- CH on the Si/Ti-terminated (0001) surface of Ti5Si3: rev-vdW-DF2 (remark: this method missed its lab check; the program warned about an electronic state) formation energy (reference species: CH4(g), H2(g)) 0.30 eV
- V_N near the Si3N4/Si(001) interface, 0.5 Å into the Si from interface 2, at a site bonded to 3 Si, Fermi level at the VBM of Si, against N2 molecules: HSE06 hybrid DFT (remark: one site in one model; not checked against measurements) E_form(q = +1) 3.43 eV
- MoO(C6H6) adsorbed on Mo(111): r2SCAN+rVV10//rev-vdW-DF2 (remark: the same calculation in rev-vdW-DF2 missed its lab check) ΔE_form (ref. Mo(s), CH4(g), H2O(g), H2(g)) 3.39 eV
- an interstitial O2 molecule in amorphous In-Ga oxide (In:Ga = 2:1), at a site beside a void where it rests at charge 0 as a triplet O2 molecule, with O bonded to Ga at 2.33 Å, and O bonded to In at 2.41 Å, Fermi level at the conduction band minimum, against O2 gas: HISS (remark: a learned potential made the glass; not checked against measurements, and a related check on crystals missed; without dispersion; one site in one model) E_form, charge state 0 1.78 eV, E_form, charge state -1 -0.02 eV